Calculated properties

With ωB97M-V/SMD//B3LYP-D4 with no outer waters and a literature proton hydration energy, we obtain for the acid dissociation [ScCl$_{2}$(H$_{2}$O)$_{5}$]⁺(aq) ⇌ [ScCl$_{2}$(OH)(H$_{2}$O)$_{3}$](aq) + H$_{2}$O + H⁺(aq) (remark: this method missed its lab check; the method's mean absolute error on like measurements is 4.1 log units) an acid dissociation exponent at 25 °C of -1.1 and a standard Gibbs free energy change for the reaction at 25 °C of -6.1 kJ/mol.

Calculations on the first transition state in the aqueous oxidation of the Ge-Ge bond of Ge(GeH3)2(OH)-GeH3 (a cluster model of germanium) by H2O2 with NH3 (3 further explicit waters, etchant at 1 mol/L, its parts already together, multistep oxidation; at this point: Ge-O forms and H transfer) with ωB97M-V/SMD//B3LYP-D4 yield a bond order (Wiberg) of the Ge–Ge linkage to the departing fragment of 0.96, an intrinsic atomic orbital partial charge on the central germanium atom of 0.44 e, an IAO atomic charge on the departing Ge atom of 0.27 e and a Wiberg bond order (WBO) of the forming germanium–oxygen bond of 0.14.

Calculations on AlHF$_{2}$(ads) on NiAl(100) with Al termination with rev-vdW-DF2 yield a shortest adsorbate-surface Al-Al bond length of 2.81 Å, a nearest-neighbour F_ads–Al_surf distance of 1.83 Å, an Al–F bond distance in the adsorbate of 1.88 Å and an Al–H bond distance in the adsorbate of 1.58 Å.

With r2SCAN on r2SCAN+rVV10 geometries, we obtain for a C atom (bonded to H and 2 C, and to 2 Ru of the surface; one of 2 alike) of intact adsorbed Pt(MeCp)Me3 on pristine Ru(0001) (θ = 0.99 nm⁻²) (remark: partly dissociated, with a bond stretched by over 18%; at best metastable, as a reacted form is lower) an initial-state ΔBE(C 1s) range across like atoms (max − min) of 0.18 eV.